DFT results

HSE06 multiphonon and radiative capture in SRH statistics predicts that the Na–O defect in a layer of Al9Ga10In17N36 of thickness 25 nm has a log₁₀ of the Shockley-Read-Hall (SRH) carrier lifetime of -7.98 s.
GGA-PBEsol predicts that BaNiAs in P63/mmc, no. 194 has an E_form of -0.73 eV atom⁻¹.
r²SCAN predicts that the AcPt2Si2 (113) surface in C2/m, no. 12 has an E_surf of 1.19 J/m².
HSE06+D3 gives AlB2N3 in P-62m, no. 189 a calculated bandgap energy of 4.00 eV.